Simulation summary

TM gives CsBaHgBi (No. 216) a hole effective mass (harmonic mean over directions) of 0.330 m_e.